Simulation summary

crystal, space group, theory, remark, result
K₄Er(P₃O₉)₂Cl·3H₂O, P6₃/m, r2SCAN, -, electron density of states mass 0.54 m_e; effective density of conduction states at 300 K 1e+19 per cm³; distance to the next conduction band 0.77 eV; hole mass 4.2 m_e; hole density of states mass 8.8 m_e; effective density of valence states at 300 K 6.6e+20 per cm³
Na₃PuO₄(O₂), P2₁/c, r2SCAN, -, volume 13.5 Å³ per atom
TaNb2Ir, Ama2, r2SCAN, -, resistivity times mean free path along worst axis 16.2 ×10⁻¹⁶ Ω m²
CaIn2N2, R-3m, HSE06, -, calculated band gap with spin-orbit coupling 0.00 eV
Ca₂AuIn₃, Pmm2, r2SCAN, "metallic, and in good metals electrons carry most of the heat", bulk over shear modulus 1.56; longitudinal sound speed 3.66 km/s; transverse sound speed 2.15 km/s; mean sound speed 2.38 km/s; Debye temperature 241 K; minimum lattice thermal conductivity 0.51 W/(m K)
Li₂Sr₆Cr₂ON₈, P-1, r2SCAN, -, bulk modulus 82 GPa
Ti₄Pd₅Zn, P4/mmm, r2SCAN, -, colour CIELAB (L*) 77; colour CIELAB (a*) 3; colour CIELAB (b*) 6; colour CIELAB (C*) 6
LaSn2, Cmmm, r2SCAN, -, mean Bader basin volume (La) 24.1 Å³; mean Bader basin volume (Sn) 32.5 Å³